DFT results

According to r2SCAN+rVV10, P4/nmm PrOI(001) on P42/mnm MgF2(100) has a work of separation W_sep of 0.144 J/m2, a shortest interatomic distance across the interface of 3.20 angstrom and an interfacial dipole of 0.0165 eV.
At the r2SCAN+rVV10 level, Pnnm FeAs2(010) on I-42d CuInSe2(103) shows a work of separation W_sep of 0.892 J/m2, a shortest interatomic distance across the interface of 2.57 angstrom and an interfacial dipole of -0.229 eV.
According to r2SCAN+rVV10, CoGa3 (001) grown on Ti8C5 (01-12) has a work of separation W_sep of 3.09 J/m2, a shortest interatomic distance across the interface of 1.99 angstrom and a junction contact potential of 0.455 eV.
According to r2SCAN+rVV10, TiSi2 (001) (Cmcm) grown on TiC (100), lattice match 2 has a work of separation W_sep of 2.27 J/m2, a shortest interatomic distance across the interface of 1.87 angstrom and a junction contact potential of -0.0511 eV.
According to r2SCAN+rVV10, P4mm BaTiO3(110) on C2/m AlWO4(20-1) has a work of separation W_sep of 0.696 J/m2, a shortest interatomic distance across the interface of 1.83 angstrom and an interfacial dipole of -1.06 eV.
At the r2SCAN+rVV10 level, PrMg2 (100) grown on AlNbO4 (001) (remark: this method failed a lab check: work of separation) shows a work of separation W_sep of 1.10 J/m2.
At the r2SCAN+rVV10 level, CuCl (110) grown on SnO2 (100) shows a work of separation W_sep of 0.714 J/m2, a shortest interatomic distance across the interface of 1.90 angstrom and an interfacial dipole of -1.07 eV.
At the r2SCAN+rVV10 level, P63/mmc Lu(0001) on P6/mmm BaAg5(0001) shows a work of separation W_sep of 2.79 J/m2, a shortest interatomic distance across the interface of 2.94 angstrom and a junction contact potential of -0.288 eV.
At the r2SCAN+rVV10 level, I4/mcm Mo5Si3(101) on P21/c MoO2(010), fit 3 shows a work of separation W_sep of 2.40 J/m2, a shortest interatomic distance across the interface of 1.70 angstrom and a junction contact potential of -1.80 eV.
According to r2SCAN+rVV10, BiFeO3 (11-20) grown on BaMgF4 (010) has a work of separation W_sep of 0.815 J/m2, a shortest interatomic distance across the interface of 2.32 angstrom and an interfacial dipole of 0.284 eV.
At the r2SCAN+rVV10 level, TaAs2 (100) grown on InAs (110) (remark: this method failed a lab check: work of separation) shows a work of separation W_sep of 1.11 J/m2.
According to r2SCAN+rVV10, Al (100) grown on TaON (11-1) (remark: this method failed a lab check: work of separation) has a work of separation W_sep of 1.52 J/m2.